{"formula": "clean GaN(101̄0)", "case": "surface Ga atom (bonded to 3 N, and to N of the adsorbate; level with the adsorbate-free surface's top heavy atom; Ga-N 1.91 to 1.96 Å, Ga-adsorbate N 2.03 Å) beside the adsorbed product of the step NH3 → NH2* + H* (NH3 dissociates at a bond to H), at a coverage of 1.01/nm²", "xc": "PBEsol ΔSCF on r2SCAN+rVV10 geometries", "remark": "its lab check passed, but had no case like this; its calibration, in a metal, may not carry over; the product may have lower forms", "binding energy Eb of the gallium 2p3/2 level with respect to the vacuum level of the surface without adsorbates (calibrated to one measured line) [eV]": 1122.24}